r2SCAN meta-GGA gives tetragonal La2NiIr4Si3 (P-4m2) a bulk modulus of 176 GPa.
r2SCAN meta-GGA predicts that tetragonal W4Cr5 (I4/mmm) has a sizes of spin moments (with spin-orbit coupling, W) of 0.45 μB.
r2SCAN meta-GGA gives PdZn2 (Cmcm) a plasma frequency of 7.00 eV, a rms Fermi velocity of 10.7 ×10⁵ m/s, a resistivity times mean free path of 11.0 ×10⁻¹⁶ Ω m², a lowest plasma frequency of 6.01 eV, a highest plasma frequency of 8.02 eV and a resistivity times mean free path along best axis of 8.51 ×10⁻¹⁶ Ω m².
r2SCAN meta-GGA predicts that tetragonal TiRuGa (I4mm) has a largest spin moment within a sphere of 0.55 μB.
r2SCAN+rVV10 gives rhombohedral GaNb4Te8 (R3m) a band centre from the valence band top (filled shells, Te 5s) of -11.20 eV, an electrons per atom (filled shells, Te 5p) of 4.2 and a band centre from the valence band top (filled shells, Te 5p) of -2.80 eV.
r2SCAN meta-GGA gives hexagonal Zn5Bi (P6/mmm) a states at the Fermi level per eV per atom of its element (Zn 3d) of 0.009, a states at the Fermi level per eV per atom of its element (Bi 6s) of 0.004 and a states at the Fermi level per eV per atom of its element (Bi 6p) of 0.48.
r2SCAN meta-GGA predicts that cubic La4AuIn12 (Im-3m) has a reflectance (450 nm) of 63 %, a reflectance (550 nm) of 69 %, a reflectance (633 nm) of 71 % and a reflectance (650 nm) of 72 %.
r2SCAN meta-GGA gives monoclinic Pd8Pt2Sb (C2/m) a unscreened plasma energy of free electrons of 3.62 eV, a least unscreened plasma energy over polarisations of 3.21 eV, a lowest plasmon of 21.83 eV, a plasmonic quality −ε1/ε2 at 633 nm of 0.67, a sunlight absorbed by an opaque piece of 28 % and a daylight through a 10 nm film of 22 %.
r2SCAN + SOC predicts that cubic Ni2FeS4 (Fd-3m) has a spin magnetisation of 0.19 T.
r2SCAN meta-GGA gives tetragonal Hf2MoSn (P4/mmm) an absorption of a small sphere in water (400 to 700 nm) of 9.7 μm²/μm³ and an absorption of a small sphere in water (700 to 1350 nm) of 4.0 μm²/μm³.
r2SCAN meta-GGA gives tetragonal Ca2PtGa10 (I4/mmm) a unscreened plasma energy of free electrons of 5.10 eV, a least unscreened plasma energy over polarisations of 3.39 eV, a lowest plasmon of 13.95 eV, a sunlight absorbed by an opaque piece of 37 %, a daylight through a 10 nm film of 15 % and a width of hyperbolic range of 0.00 eV.
r2SCAN meta-GGA gives orthorhombic AgScTiS4 (Imma) a bulk modulus of 79 GPa.
r2SCAN meta-GGA gives tetragonal V4Mo3Mn (P4/mmm) a states at the Fermi level of 0.59 per eV per atom.
r2SCAN meta-GGA predicts that monoclinic Ce2SiS5 (P21/c) has an electron mass (at 14° from c) of 40 m_e.
r2SCAN meta-GGA predicts that orthorhombic Ta4VMo3 (Pmmm) (remark: metallic, and in good metals electrons carry most of the heat) has a bulk over shear modulus of 2.78, a longitudinal sound speed of 4.85 km/s, a transverse sound speed of 2.39 km/s, a mean sound speed of 2.69 km/s, a Debye temperature of 314 K and a minimum lattice thermal conductivity of 0.83 W/(m K).
r2SCAN+rVV10 gives rhombohedral Ag3TaSe3S (R3m) a nearest neighbours (Ta–S) of 2.32 Å, a nearest neighbours (Ta–Se) of 2.48 Å and a nearest neighbours (Ag–S) of 2.51 Å.
HSE06 hybrid DFT gives orthorhombic LiAuSe (Fddd) a calculated least direct gap of 2.61 eV, a calculated band gap with spin-orbit coupling of 2.22 eV and a calculated least direct gap with spin-orbit coupling of 2.35 eV.
r2SCAN meta-GGA predicts that rhombohedral TaMo6 (R-3) has a permittivity at 633 nm (ε1) of -1.4 and a permittivity at 633 nm (ε2) of 28.
HSE06 hybrid DFT gives cubic Na10YbSn12 (I-43m) a calculated least direct gap of 1.09 eV, a calculated band gap with spin-orbit coupling of 1.03 eV and a calculated least direct gap with spin-orbit coupling of 1.05 eV.
r2SCAN meta-GGA predicts that hexagonal Mo2FeCo3 (P63/mmc) has a reflectance (450 nm) of 60 %, a reflectance (550 nm) of 61 %, a reflectance (633 nm) of 60 % and a reflectance (650 nm) of 61 %.
r2SCAN meta-GGA predicts that tetragonal Mg4In5 (I4/mmm) has a states at the Fermi level of 0.33 per eV per atom.
r2SCAN+rVV10 gives monoclinic Th(SO4)(TeO3) (P21/c) an electrons per atom (filled shells, Th 6d) of 1.3, a band centre from the valence band top (filled shells, Th 6d) of -3.43 eV, an electrons per atom (filled shells, Th 5f) of 0.6, a band centre from the valence band top (filled shells, Th 5f) of -2.01 eV, an electrons per atom (filled shells, Te 5s) of 1.4 and a band centre from the valence band top (filled shells, Te 5s) of -7.47 eV.
r2SCAN meta-GGA gives KMgGaF6 (Imma) a volume of 14.5 Å³/atom.
r2SCAN meta-GGA gives orthorhombic ordered ScIn1.5Ga1.5 (Pmmm) a nearest neighbours (Sc–Ga) of 2.97 Å, a nearest neighbours (In–Ga) of 2.99 Å and a nearest neighbours (In–In) of 3.02 Å.